{"formula": "ZrTa2MoSi2", "sg": "Fmm2", "xc": "AM05", "computed band gap E_g [eV]": 0.0}
{"formula": "MnSrSi(100) surface", "sg": "P4/nmm", "case": "3.9 Å film", "xc": "r2SCAN meta-GGA", "net magnetic moment μ [μB per atom]": 0.9}
{"formula": "RuNi2CaO6", "sg": "R3", "xc": "GGA-PBEsol", "remark": "doubtful", "DOS within ~0.4 eV of E_F [states/eV per atom]": 0.585, "spin polarisation in the vicinity of the Fermi level [%]": 4.63, "maximum site-projected spin moment [μ_B]": 1.131}
{"formula": "MoHf4C3N2", "sg": "R-3m", "case": "neutral Hf vacancy (site 1 of 2), 30-atom cell", "xc": "r2SCAN+D3(BJ)-ATM+SOC", "DOS within ~0.4 eV of E_F [states/eV per atom]": 0.214}
{"formula": "GaBaSbF", "sg": "P4/nmm", "case": "neutral F vacancy, 32-atom cell", "xc": "r2SCAN meta-GGA", "DOS within ~0.4 eV of E_F [states/eV per atom]": 0.241}
{"formula": "Y2Li2IBr7", "sg": "Cm", "xc": "DD-PBE0", "computed band gap E_g [eV]": 4.7}
{"formula": "Al2Ga6P4SbAs3", "sg": "Cm", "xc": "PBEsol+D3(BJ)", "remark": "doubtful: it includes the strain energy of another functional's geometry", "mixing energy relative to Ga3AlP2Sb2 and Ga3AlP2As2 in the Pm structure [meV atom⁻¹]": 9.527}
{"formula": "PNO", "sg": "Cc", "case": "As substitutional on N, 12.5% As", "xc": "HSE06 hybrid DFT", "a [Å]": 6.775, "unit-cell parameter b [Å]": 6.823, "c [Å]": 4.633, "average distance from the dopant site to its 2 nearest neighbors [Å]": 2.187, "volumetric strain based on volume per atom [%]": 6.445}
{"formula": "rock-salt lead selenide", "sg": "Fm-3m", "case": "Na substitutional on Pb, 1 in 16", "xc": "WC", "remark": "doubtful: it includes the strain energy of another functional's geometry", "substitution energy [eV]": -0.5}
{"formula": "GeSeTe", "sg": "Pmm2", "case": "2D form, 5 layers", "xc": "vdW-DF3-opt2", "DOS within ~0.2 eV of E_F [states/eV per atom]": 0.357}
{"formula": "Ni2VTe3", "sg": "P2_1/m", "case": "neutral Ni vacancy (8-fold site), 24-atom cell", "xc": "DFT-LDA", "DOS within ~0.4 eV of E_F [states/eV per atom]": 0.721}
{"formula": "Hf3C2O", "sg": "C2/m", "case": "(100) surface, 14.6 Å film", "xc": "MACE-MPA-0 (machine-learned potential)", "E_surf [J/m²]": 2.1}
{"formula": "GaIn5P4Sb2", "sg": "Pm", "xc": "mBEEF", "computed energy gap between occupied and unoccupied states [eV]": 0.000}
{"formula": "CaBa5(010) surface", "sg": "Amm2", "case": "8.5 Å film", "xc": "HSE06 hybrid DFT", "remark": "doubtful: it includes the strain energy of another functional's geometry", "E_surf [J/m²]": 0.3}
{"formula": "Pt2TaSSe5", "sg": "Cm", "case": "neutral Se vacancy (site 1 of 5), 36-atom cell, from the pure elements", "xc": "rVV10", "remark": "doubtful: a reported test of magnetic order or of stability may not show what is said of it", "energy of formation [eV]": 0.3}
{"formula": "AuNi2Sc", "sg": "P4/mmm", "case": "neutral Sc antisite on the Ni site, 32-atom cell", "xc": "r2SCAN meta-GGA", "remark": "doubtful", "DOS within ~0.4 eV of E_F [states/eV per atom]": 0.339}
{"formula": "AuMn2Zr3(110) surface", "sg": "P4/mmm", "case": "6.7 Å film", "xc": "SevenNet-l3i5 (machine-learned potential)", "E_surf [J/m²]": 1.3}
{"formula": "CdNi4Yb", "sg": "F-43m", "xc": "GGA-PBEsol", "remark": "doubtful", "DOS within ~0.4 eV of E_F [states/eV per atom]": 2.846}
{"formula": "Rh9Sc2La", "sg": "C2/m", "xc": "PET-OMAD-S (machine-learned potential)", "cell volume per atom [Å³ per atom]": 16}
{"formula": "PtCaSr", "sg": "F-43m", "case": "neutral Pt vacancy, 48-atom cell", "xc": "GGA-PBEsol", "remark": "doubtful: the moment doesn't fit the electron count, so bands are partly filled on this k-mesh", "total magnetic moment per cell [μ_B]": 1.248, "maximum site-projected spin moment [μ_B]": 0.033}
{"formula": "Ta2NiSe6", "case": "2D form", "xc": "GGA-PBEsol", "DOS within ~0.4 eV of E_F [states/eV per atom]": 0.251}
{"formula": "Hf5C4N(100) surface", "sg": "C2/m", "case": "9.4 Å film", "xc": "HSE06 hybrid DFT", "DOS within ~0.2 eV of E_F [states/eV per atom]": 0.351}
{"formula": "Al4GaAg3La2", "sg": "P-4m2", "case": "neutral Al vacancy (site 3 of 3), 30-atom cell", "xc": "r2SCAN meta-GGA", "mean radial shift ⟨Δr⟩ of the defect's first neighbours (negative if inward) [Å]": -0.164, "max. displacement of host atoms [Å]": 0.234}
{"formula": "RhSrBaO3(100) surface", "sg": "C2/m", "case": "19.6 Å film", "xc": "r2SCAN+D3(BJ)", "workfunction [eV]": 2.2}
{"formula": "YSc7N8", "sg": "P4/mmm", "case": "O substituting for N (site 2 of 5), 6.25% O", "xc": "HSE06 hybrid DFT", "remark": "doubtful", "computed largest energy gap near the Fermi level [eV]": 0.731}
{"formula": "CuYSTe", "sg": "R-3m", "xc": "HSE06 hybrid DFT", "computed largest energy gap near the Fermi level [eV]": 1.984, "computed energy gap between occupied and unoccupied states [eV]": 1.984}
{"formula": "TaPt2", "case": "(001) film, about 10 Å thick, with Ni for the outermost Pt", "xc": "WC", "DOS within ~0.2 eV of E_F [states/eV per atom]": 0.702}
{"formula": "barium iodide", "sg": "P31m", "case": "Br substitutional on I (4-fold site), 1 in 18", "xc": "HSE06@PBE", "computed largest energy gap near the Fermi level [eV]": 3.927, "computed energy gap between occupied and unoccupied states [eV]": 3.927}
{"formula": "Bi3Ba(111) surface", "sg": "Pm-3m", "case": "11.7 Å film", "xc": "HSE06 hybrid DFT", "remark": "doubtful: it includes the strain energy of another functional's geometry", "E_surf [J/m²]": 0.3}
{"formula": "SrPtAl2Si", "sg": "I4mm", "case": "neutral Sr interstitial, 25-atom cell, from the pure elements", "xc": "r2SCAN meta-GGA", "energy of formation [eV]": 5.3}
{"formula": "Ga6P3As2Sb", "sg": "Cm", "case": "Ge substitutional on As (site 2 of 2), 1 in 6", "xc": "PET-MAD-S 1.6 (machine-learned potential)", "substitution energy [eV]": 1.1}
{"formula": "Ta4Ti4C7N", "sg": "I-42m", "case": "middle pair", "xc": "r2SCAN+SOC", "remark": "doubtful: it includes the strain energy of another functional's geometry", "defect pairing energy (negative when pairing is favourable) [eV]": 0.147}